DFT results

[DFT (PBEsol)] ordered Sn0.2Si0.8C (space group R3m, No. 160), ε = +3% along [11-20], all other strain components zero: average nearest-neighbour interatomic distance = 1.911 Å, shortest C–neighbor distance in the first coordination shell = 1.853 Å, distance from C to its farthest first-shell neighbor = 2.067 Å
[DFT (r2SCAN)] Bi1 Ge1 In1 Se4 (space group I-4m2, No. 119) (remark: doubtful: it includes the strain energy of another functional's geometry): formation energy from the elements = -0.30 eV/atom
[DFT (PBEsol)] Ga1 O8 P2 Sc1 (space group P-4, No. 81), +2% biaxial strain parallel to (001): E_strained − E_unstrained = 1.014 meV/atom, ⟨σ_∥⟩ (tension positive) = 0.490 GPa
[DFT (r2SCAN)] Au2 Cu2 In3 Sn1 (space group Pmm2, No. 25), +1% biaxial strain parallel to (010): calculated electronic band gap = 0.00 eV